Calculated properties

Within r2SCAN meta-GGA, hydrogen substituting for oxygen (H_O) in a-InGaZnO4 at a low density of 5.24 g/cm³ (charge state +1, H bonded to Ga (1.59 Å) and Zn (1.98 Å), closest O 2.82 Å away from H) (remark: a learned potential made the glass; this method's wavenumbers just missed their lab check) is found to have a highest harmonic wavenumber of H of 1736 cm-1 and a Bader charge of H of -0.43 e.